When HfZrCSb in P63mc is calculated with r2SCAN meta-GGA, the unscreened plasma energy of the conduction electrons is 4.99 eV, the lowest bare plasma energy over all polarisations is 4.08 eV, the lowest plasmon frequency is 18.60 eV, the quasi-static Q_LSPR (−ε1/ε2) at 633 nm is 0.29, the solar absorptance αs (opaque) is 43 % and the visible light transmission (VLT) through a 10 nm film is 33 %.

We ran r2SCAN meta-GGA on Hf4ZnC2S in P-6m2 and found that its unscreened plasma energy of the conduction electrons is 3.65 eV, its lowest bare plasma energy over all polarisations is 1.73 eV, its lowest plasmon frequency is 20.37 eV, its quasi-static Q_LSPR (−ε1/ε2) at 633 nm is 0.06, its solar absorptance αs (opaque) is 49 % and its visible light transmission (VLT) through a 10 nm film is 38 %.

We ran r2SCAN meta-GGA on PrPd2Ga in Pnma and found that its unscreened plasma energy of the conduction electrons is 3.03 eV, its lowest bare plasma energy over all polarisations is 2.76 eV, its lowest plasmon frequency is 12.27 eV, its quasi-static Q_LSPR (−ε1/ε2) at 633 nm is 0.07, its solar absorptance αs (opaque) is 43 % and its visible light transmission (VLT) through a 10 nm film is 25 %.

When cubic barium metaplumbate in Pm-3m is calculated with r2SCAN meta-GGA, the unscreened plasma energy of the conduction electrons is 1.38 eV, the lowest plasmon frequency is 0.51 eV, the onset of interband transitions is 0.65 eV, the spectral width of the transmission window above the plasmon is 0.14 eV, the solar absorptance αs (opaque) is 84 % and the visible light transmission (VLT) through a 10 nm film is 80 %.